Task: estimate the r²SCAN result for a Hf atom occupying a Ta lattice site in A15 SnTa$_{3}$ (1 of 24 replaced).
Answer: substitutional energy 0.05 eV

Task: estimate the GGA-PBEsol result for a neutral Te vacancy (6-fold site) in AgScTe$_{2}$ (space group #160) (vs. pure elements, 28 atoms/cell).
Answer: defect formation enthalpy ΔH$_{f}$ 1.83 eV

Task: estimate the LDA+U result for a Ba atom occupying a Cs lattice site in NiKCs$_{2}$F$_{6}$ (space group #225) (1 of 8 replaced).
Answer: DOS near E$_{F}$ (about ±0.4 eV) 0.275 states/eV per atom, spin polarisation near the Fermi level 98.29 %, total spin magnetic moment of the cell 4.999 μB and max. atomic spin moment m$_{s}$ 1.369 μB

Q: What does r2SCAN+D3(BJ)-ATM give for the (100) surface of Li$_{4}$OBr$_{2}$ (space group #139) (9.7 Å thick film)?
A: The ionisation energy is 5.89 eV.